Simulation summary

[GGA-PBEsol] Hg2Zn3S3Se2 (space group R3m): E_f = -0.49 eV per atom